Computed values

rev-vdW-DF2 predicts that AlH(CH3)* on Al/Rh-terminated RhAl(110) with Rh* preadsorbed at 15.8 nm⁻² (slab cell with a surface area of 1.01 nm²) (remark: a bond is so stretched that an adsorbate may be little more than its pieces; a pose with a barely broken bond is lower; an adsorbed state may be short-lived) has a closest Al(ads)–Rh(surf) contact of 2.42 Å, a closest H(ads)–Rh(surf) contact of 1.60 Å, an Al–C bond length in the adsorbate of 1.95 Å and a C–H bond length in the adsorbate of 1.10 Å.
rev-vdW-DF2 gives Al(hfac)(CH3)2 adsorbed on Rh(100) (hfac: hexafluoroacetylacetonate) a closest Al(ads)–Rh(surf) contact of 2.50 Å, a closest C(ads)–Rh(surf) contact of 2.14 Å, a closest O(ads)–Rh(surf) contact of 2.13 Å, an Al–C bond length in the adsorbate of 2.28 Å, an Al–H bond length in the adsorbate of 2.02 Å and an Al–O bond length in the adsorbate of 1.93 Å.